Pb3SnSeTe3 (space group R3m), As substituting for Te (site 1 of 3), 1 in 12; HSE06; theoretical gap between filled and empty levels 0.000 eV
MgCd3Se3Te (space group P3m1); LDA; theoretical gap between filled and empty levels 0.125 eV
zinc carbodiimide (space group C2), Ge dopant on a N site (Ge_N), 1-in-16 replacement; RS-DDH; theoretical gap between filled and empty levels 2.326 eV; net spin moment of the cell 1 μB; largest spin moment on one atom 0.120 μB
HfSnS3Se (space group P3m1), P dopant on a S site (P_S) (site 4 of 6), 1-in-18 replacement; HISS; theoretical gap between filled and empty levels 1.060 eV; net spin moment of the cell 1 μB; largest spin moment on one atom 0.502 μB
In5Al2P4Sb3 (space group Cm), neutral Al interstitial (Al_i), 42-atom host supercell; r2SCAN; theoretical gap between filled and empty levels 0.000 eV
magnesium boronitride (space group P4/mmm), neutral Mg-site vacancy (V_Mg) (4-fold site), 56-atom host supercell; HSE06; theoretical gap between filled and empty levels 0.000 eV; net spin moment of the cell 2 μB; largest spin moment on one atom 0.353 μB
Ag2HgSnSe2Te2 (space group C2), Cu dopant on an Ag site (Cu_Ag), 1-in-8 replacement; LDA; theoretical gap between filled and empty levels 0.000 eV
NaLiBa2H6 (space group P4/mmm), Ca substituting for Na, 1 in 4; DD-RSH-CAM; theoretical gap between filled and empty levels 0.000 eV
HgZn2SSe2 (space group Cm), Sb dopant on a Se site (Sb_Se) (next to 2 Hg and 2 Zn), 1-in-12 replacement; HSEsol; theoretical gap between filled and empty levels 0.000 eV
Mg2Cd2S3Te (space group R3m), Bi substituting for Te, 1 in 4; PBEsol (remark: doubtful: the moment doesn't fit the electron count, so bands are partly filled on this k-mesh); theoretical gap between filled and empty levels 0.000 eV
gadolinium orthotantalate (space group P2/c), C dopant on an O site (C_O) (3-fold site), 12.5% C-doped; PBE0-1/3; theoretical gap between filled and empty levels 3.659 eV; net spin moment of the cell 16 μB; largest spin moment on one atom 6.976 μB
Cd5ZnS4Te2 (space group P3m1), Br dopant on a Te site (Br_Te) (site 2 of 2), 1-in-8 replacement; vdW-DF3-opt1; theoretical gap between filled and empty levels 0.000 eV